Calculated properties

CdTe (space group #216), substitutional Ca on the Cd site at the (111) intrinsic stacking fault, net charge 0 e | r2SCAN (remark: not checked against measurements) | segregation energy at the site closest to the fault plane (negative = bound) -0.041 eV | change in fault energy per 1% of sites, estimated for a dilute random solid solution -0.6 mJ/m²
Al₃O₃N glass, reaction Al-O + H2O → Al-OH + H-O of one molecule with one Al-O bond, at one 1.85 Å bond picked for a low transition state, with the attacked Al bonded to 4 O and 1 N, and the leaving O to 3 Al at angles of 132° and 139° to the bond, at the transition state | r2SCAN+rVV10 (remark: a learned potential made the glass; other bonds change too; a higher saddle may lie on the way) | net Bader charge of the aluminum atom under attack 2.49 e | net Bader charge on the departing O -1.56 e | partial charge (Bader) on the molecule's O -1.40 e | atoms-in-molecules (AIM) net charge of the transferred hydrogen 0.63 e
CH₃N(CH₃)CH₂C(CH₂)O adsorbed on δ-Ni₂Si(100) (b < a < c setting) with Ni termination | rev-vdW-DF2 | shortest C-Ni distance (adsorbate C, surface Ni) 2.04 Å | shortest O-Si distance (adsorbate O, surface Si) 1.73 Å | shortest N-Ni distance (adsorbate N, surface Ni) 2.03 Å | r_max(C–C), adsorbate-internal bonds 1.53 Å | C–O bond distance in the adsorbate 1.41 Å | maximum C–N bond distance in the adsorbate 1.50 Å
isolated Ar⁰–Mn⁰ atom pair, lowest electronic state found, relative to the separated-atom limit | scalar-relativistic ωB97M-V (remark: not checked against measurements) | interaction energy at a separation of 0.5 Å 893.3 eV | interaction energy at a separation of 0.6 Å 522.7 eV | interaction energy at a separation of 0.7 Å 300.5 eV | interaction energy at a separation of 0.8 Å 175.4 eV | interaction energy at a separation of 0.9 Å 110.3 eV | interaction energy at a separation of 1 Å 74.29 eV
F-terminated amorphous Al₂O₃ (7.2 F nm⁻²), C atom (bonded to 3 H and Si; one of 3 alike) of intact adsorbed SiMe3(NMe2), θ = 0.90 nm⁻² | r2SCAN on r2SCAN+rVV10 geometries (remark: one small patch, and a learned potential made the glass; the surface is metastable, as it has a lower form; a bond of the surface opens) | net Bader charge of the carbon atom in the ground state -0.71 e | Bader charge on core-ionised C, counting the hole's positive charge -1.40 e | screening electrons gained by the adsorbate with the core hole (Bader count, which overstates charge transfer) 0.06 | initial-state C 1s CLS range over like atoms (max − min) 0.42 eV
hydrogenated amorphous carbon (a-C:H) with 36% H (modelled as C96H54), one triplet O2 molecule, at one cell's lowest site, centred 2.17 Å from the nearest atom of the undisturbed glass, closest contact O to H 2.18 Å | PBE0-D3(BJ) on r2SCAN+rVV10 geometries (remark: not checked against measurements; the glass is a bond-switching model; the search can miss sites where the gas takes an electron or reacts) | ΔE_sol (free gas → dissolved state, negative if exothermic) 0.26 eV
solution equilibrium F^- + [Cr(H₂O)₆]^3+ <=> [CrF(H₂O)₅]^2+ + H₂O with water as the solvent | ωB97M-V/C-PCM//B3LYP-D4 with no outer waters (remark: the same calculation in ωB97M-V/SMD missed its lab check) | log stability constant (log₁₀ K) at 25 °C 30.7
Au(111) whose terrace holds 3.4 Cl atoms per nm², etch step *AuCl2 + *Cl → AuCl3(g) (the Au is an adatom, and takes Cl from the terrace), simulation cell with a 1.16 nm² cross-section parallel to the surface | rev-vdW-DF2//r2SCAN+rVV10 (remark: not checked against measurements) | ΔE_rxn (to separated products) 3.32 eV | ΔEr for forming the adsorbed products, before they desorb 0.89 eV | desorption energy (E_des) of the gas-phase product 2.42 eV
amorphous HfO₂ with 6.7 OH/nm², reaction O-H* + O-Hf(NEtMe)3* → (O)2Hf(NEtMe)2* + HNEtMe (later ligand exchange; following O-H* + Hf(NEtMe)4 → O-Hf(NEtMe)3* + HNEtMe; the grafted Hf is bonded to two O and one OH of the surface), cell cross-section 1.19 nm² parallel to the surface | transition-state theory on r2SCAN+rVV10 (remark: this method missed its lab check on barriers; one patch of a glass that a learned potential made; the products lie above the transition state) | log10 of the rate coefficient in s⁻¹ for crossing the barrier from the path's starting point at 100 °C 9.6 | log10 of the rate coefficient in s⁻¹ for crossing the barrier from the path's starting point at 200 °C 10.2 | log10 of the rate coefficient in s⁻¹ for crossing the barrier from the path's starting point at 300 °C 10.5 | log10 of the rate coefficient in s⁻¹ for crossing the barrier from the path's starting point at 400 °C 10.7
dissociation of adsorbed CH₃CH₂OH into adsorbed CH₃CHOH and H on W(110) | optB88-vdW//rev-vdW-DF2 (remark: the same calculation in rev-vdW-DF2 missed its lab check) | activation barrier relative to the adsorbed reactant 0.76 eV | transition-state energy relative to the gas-phase reactant -0.25 eV
amorphous indium-zinc oxide (5:1 In:Zn), O atom (bonded to 4 In at 2.16 to 2.29 Å), defect-free, melt-quenched sample 2 | r2SCAN with semicore states (remark: such values missed their lab check; a learned potential made the glass; the sign means little, as η is near 1) | NQCC C_Q for ¹⁷O 1.47 MHz
amorphous InGaZnO4 of low density (5.24 g/cm³), O atom (bonded to 1 In, 1 Ga and 1 Zn; 3.82 Å from the defect) at interstitial H (charge -1; as a hydroxyl; nearest metals Ga at 2.3 Å, Zn at 2.6 Å, Ga at 2.7 Å, Ga at 3.0 Å and In at 3.6 Å) | r2SCAN (remark: such values missed their lab check; a learned potential made the glass; metals trap two of the electrons, and in HSE06 such forms are almost never as stable as charge +1; the sign means little, as η is near 1) | NQCC C_Q for ¹⁷O 4.46 MHz | ηQ 0.91